First-principles data

polar orthorhombic HfO<sub>2</sub> in #29, H<sub>i</sub> center, spin-polarized, total moment 0 μB at charge state +1 and 1 μB at charge state 0 by r²SCAN (remark: one charge is never the lowest (negative U); such energies were too low in their lab check) → vertical photoionization energy (electron release from charge 0) 1.94 eV, vertical emission energy if radiative (hole capture at charge 0) 3.00 eV